A Cl_S center in zinc blende ZnS (charge +1, atom: S with 4 Zn at 2.29 to 2.36 Å, 3.8 Å from the defect) was studied in PBEsol ΔSCF on r2SCAN geometries (remark: such values missed their lab check, which had only other elements), where its binding-energy shift of the S 2p photoemission peak from its position in the defect-free material equals 0.43 eV.

The F_S-Ti_Mo complex in molybdenite (moly disulfide) (P6_3/mmc) (2H polytype, at the measured lattice, charge -1, atom: S with 1 Ti at 2.39 Å and 2 Mo at 2.41 to 2.42 Å, 2.4 Å from the defect) was studied in HSE06 ΔSCF on r2SCAN geometries (remark: such values missed their lab check, which had only other elements), where its binding-energy shift of the S 2p photoemission peak from its position in the defect-free material equals -0.94 eV.

Within PBEsol ΔSCF on r2SCAN geometries, N on O's site next to S on O's site in β-Ga2O3 (C2/m) (charge +1, on the O site with 3 Ga at 1.84 to 1.94 Å, atom: S with 1 N at 1.73 Å and 3 Ga at 2.26 to 2.31 Å, part of the defect) (remark: such values missed their lab check, which had only other elements) is found to have a ΔEB(S 2p) relative to S_O (q = 0) of 2.71 eV.

Within HSE06 ΔSCF on HSE06+D3(BJ) geometries, an S atom (bonded to 3 W at 2.37 to 2.38 Å; 3.2 Å from the defect's centre; 1.4 Å into the monolayer WS2 from the other interface) at an S vacancy (charge -1; spin moment 1 μB; 1.5 Å into the monolayer WS2 from the interface) in a stack of a-HfO2/1L-WS2 heterostructure (remark: atoms' shifts narrowly missed their lab check; one small model of the interface; the mean of any spin-split line) is found to have a S 2p CLS vs. the same atom with the defect absent of -0.55 eV.